## CaTiSb2 (R-3m), Ga substituting for Ti, 1 in 7
BEEF-vdW results
remark: doubtful: it includes the strain energy of another functional's geometry
ΔE_sub: 1.49 eV

## trigonal SnBiTe3 (P-31m, No. 162)
DFT (LDA) results
remark: doubtful: it includes the strain energy of another functional's geometry
enthalpy of formation: -0.11 eV atom⁻¹

## tetragonal FeGa3 (P42/mnm, No. 136), point defect Ta_Ga (2-fold site), 1 in every 24 substituted
DFT (LDA) results
theoretical occupied-unoccupied gap: 0.000 eV

## cubic NbCo7 (Fm-3m, No. 225), neutral point defect Co_Nb, Nb-rich environment, 32 atoms per supercell
DFT-PBEsol results
formation enthalpy: 0.19 eV

## tetragonal Hf2CuAs4 (P-4m2, No. 115), neutral point defect As_Cu, supercell size: 28 atoms, reference: pure elements
hybrid DFT (HSE06) results
remark: doubtful: it includes the strain energy of another functional's geometry
formation enthalpy: 2.81 eV

## Ir4Sb4TeS3 (R3)
HSEsol results
remark: doubtful: it includes the strain energy of another functional's geometry
formation energy referenced to the P213 phases of IrSbTe and IrSbS: 58.09 meV per atom

## Ti2Cr2AlGa11 (Fmm2)
MACE-MPA-0 (machine-learned potential) results
enthalpy of formation: -0.18 eV atom⁻¹

## trigonal W2Mo2S3Te5 (P3m1, No. 156)
DFT (LDA) results
remark: doubtful: it includes the strain energy of another functional's geometry
enthalpy of formation: -0.45 eV atom⁻¹

## orthorhombic Pd5Cu3 (Cmmm, No. 65), neutral point defect V_Pd (site 2 of 3), simulation box of 32 atoms
r2SCAN+D3(BJ) results
N(E) within ~0.4 eV of EF: 0.839 states/eV per atom

## hexagonal Ca3Mg3In2Ga (P-62m, No. 189)
DFT (LDA) results
remark: doubtful
N(E) within ~0.2 eV of EF: 0.538 states/eV per atom

## hexagonal FeAl6Ge2 (P-62m, No. 189), (10-10) surface, 5.8 Å thick layer
hybrid DFT (HSE06) results
N(E) within ~0.2 eV of EF: 0.241 states/eV per atom

## trigonal Zr3SSe5 (P31m, No. 157)
r2SCAN-L results
theoretical E_gap: 0.70 eV

## orthorhombic SrNi2Ga2 (Cmme, No. 67)
hybrid DFT (HSE06) results
N(E) within ~0.4 eV of EF: 0.433 states/eV per atom

## tetragonal V5Se4 (I4/m, No. 87), point defect Cd_V (7-fold site), 1 in every 15 substituted
hybrid DFT (HSE06) results
N(E) within ~0.4 eV of EF: 0.414 states/eV per atom

## Sc2Al3Ge2 (C2/m), (100) surface, 9.6 Å film
hybrid DFT (HSE06) results
N(E) within ~0.2 eV of EF: 0.458 states/eV per atom

## K2NaCuF6 (Fm-3m)
PBEsol+DMFT results
maximum PM-phase persistent d-shell moment: 1.792 μ_B
maximum short-time (τ = 0) d-shell moment: 1.840 μ_B